{"formula": "bare Mo(110)", "case": "band of the Mo-N stretch of NH2 bonded to Mo and N (mixed with the skeletal bend at NH bonded to two Mo and N; antisymmetric Mo-N stretch of NH bonded to two Mo and N; one mode per cell) at the reacting site after the step N2H4 → NHNH2* + H* (N2H4 dissociates at a bond to H), 1.1 nm² cell", "xc": "r2SCAN+rVV10", "remark": "not checked against measurements; the product may have lower forms", "IR intensity per cell from the dynamic dipole normal to the surface [km/mol]": 0.2}